Calculated properties

Calculations on Ag1 P2 Se6 V1 (C2, #5) with rSCAN (remark: doubtful: it includes the strain energy of another functional's geometry) yield a heat of formation of -0.4 eV/atom.

With DFT (PBEsol), we obtain for MoCo2 (Fd-3m) (+1.5% uniaxial strain along [001], other dimensions held) (remark: doubtful) a magnetic moment per atom of 0.5 μB/atom.

With DFT (PBEsol), we obtain for As4 B2 Ba3 (P2_12_12_1, #19) (P = 4 GPa) a distance from B to its farthest first-shell neighbor of 1.874 Å and a relative volume change of -11.23 %.

With r2SCAN meta-GGA, we obtain for Co1 Mn1 Ni2 (Pmmm, #47) (-1% [001] uniaxial strain) a density of electronic states g(E) within roughly 0.4 eV on either side of the Fermi level of 0.891 states/eV per atom and a maximum spin magnetic moment on a single atom of 3.344 Bohr magnetons.

With DFT (PBEsol), we obtain for smithsonite (zinc(II) carbonate) (R-3c, #167) (+0.5% [1-100] uniaxial strain) a mean transverse strain ε_trans of -0.171 %.

Calculations on C4 Ge2 Si3 Zr3 (P3m1, #156) with r2SCAN meta-GGA yield a density of electronic states g(E) within roughly 0.4 eV on either side of the Fermi level of 0.287 states/eV per atom.

Calculations on Cd8 Gd3 Ir4 (Fm-3m, #225) with PBE+U yield a heat of formation of -0.2 eV/atom.

Calculations on Ba3 Hf1 O9 Sn1 Zr1 (Amm2, #38) with MACE-MPA-0 (machine-learned potential) yield a V/N of 15 Å^3/atom.